DFT results

- Sr2PaP3 [C2/m, monoclinic]: r2SCAN+rVV10 formation energy -1.42 eV per atom
- V3O4 [I-43m]: r2SCAN formation energy -2.46 eV per atom